formula; method; remark; log10 of the forward rate constant in s⁻¹ (200 °C); log10 of the forward rate constant in s⁻¹ (300 °C); log10 of the forward rate constant in s⁻¹ (400 °C); log10 of the backward rate constant in s⁻¹ (300 °C, per site at unit coverages)
Al(CH3)3F* dissociation to Al(CH3)2F* + CH3* on Al3Ta(110)-Al; harmonic transition-state theory on rev-vdW-DF2; this method missed its lab check on barriers; 8.9; 9.4; 9.8; 6.1